Simulation summary

[HSE06-D3(BJ)//r2SCAN+rVV10] fluorinated monoclinic HfO2(-111), with 18.3 F per nm², reaction Hf(hfac)4* → Hf vacancy + Hf(hfac)4(g) at a top Hf atom (originally bonded to already come out onto the surface, 6.3 Å from its site, and has 6 F), in a rebuilt form of the surface, 1.31 nm² cell (remark: not checked against measurements; crowded by its periodic images; the surface has many rebuilt forms, and lower ones may exist; the surface is metastable, as it has a lower form): E_des of the etch product = 2.37 eV
[LAK on r2SCAN geometries] amorphous oxide with a metal composition of In:Ga:Zn = 2:1:2, Ga atom (bonded to 4 O at 1.81 to 1.89 Å), defect-free, quenched sample 1 (remark: such values missed their lab check; a learned potential made the glass): quadrupole interaction constant C_Q of the ⁷¹Ga nucleus = 12.4 MHz
[r2SCAN+rVV10] short-circuited TiN(111)/Zn0.67Mg0.33O(0001)/TiN(111) capacitor with a wurtzite film and Ti-terminated electrodes, 8 cation planes thick, ordered alloy with zigzag chains of the rarer cation, rock-salt TiN strained to fit the film, single domain, at the interface that the polarization points toward (remark: not checked against measurements; the electrode is strained by up to 6.1%; an interface reacted; the film reconstructed here): areal density of O(film)–Ti(electrode) contacts = 33.0 per nm², length of the shortest contact between oxygen in the film and titanium in the electrode = 2.03 angstrom, mean contact distance between the film's oxygen and the electrode's titanium atoms = 2.07 angstrom, areal density of Mg(film)–Ti(electrode) contacts = 11.0 per nm², length of the shortest contact between magnesium in the film and titanium in the electrode = 3.00 angstrom, mean contact distance between the film's magnesium and the electrode's titanium atoms = 3.01 angstrom
[LAK on r2SCAN geometries] amorphous oxide with a metal composition of In:Ga:Zn = 2:2:1, O atom (bonded to 1 In, 1 Ga and 1 Zn at 1.86 to 2.09 Å), defect-free, quenched sample 6 (remark: such values missed their lab check; a learned potential made the glass): ¹⁷O quadrupole coupling constant (C_Q) = 2.59 MHz
[r2SCAN+rVV10] aluminum–germanium co-doped tetragonal ZrO2 (P42/nmc), on 6.25% and 3.12% of cation sites respectively, with 1.56% of O sites vacant as compensation, stress-free, one quasi-random Zr29Al2GeO63 cell (remark: this method missed its lab check; the polar phase is strongly distorted): ΔE vs. Pca2_1 = -23.7 meV per formula unit
[RPBE ΔSCF on r2SCAN+rVV10 geometries] clean (100) surface of TiN, surface Ti atom (bonded to 5 N, and to O of the adsorbate; 0.1 Å below the adsorbate-free surface's top heavy atom) beside intact adsorbed H2O2, coverage 0.86 per nm² (remark: its lab check passed, but had no case like this; at best metastable, as a reacted form is lower): binding energy offset of the titanium 2p3/2 photoemission peak from the substrate's own peak = 0.08 eV
[HSE06 on r2SCAN geometries] amorphous oxide with a metal composition of In:Ga:Zn = 5:1:6, O atom (bonded to 1 Ga and 3 Zn; 3.48 Å from the defect) at interstitial H (charge +1; as a hydroxyl; nearest metals Zn at 2.3 Å, Zn at 2.5 Å, In at 2.5 Å, In at 2.7 Å and In at 2.9 Å) (remark: such values missed their lab check; a learned potential made the glass): ¹⁷O quadrupole coupling constant (C_Q) = -3.43 MHz
[PBE0-D3(BJ)//ωB97X-D3(BJ)] gaseous TiCpF2, name: (cyclopentadienyl)difluorotitanium (remark: not checked against measurements; a ground state's spin is unsure): EA (adiabatic) = 0.57 eV, negative-ion vertical detachment energy = 0.97 eV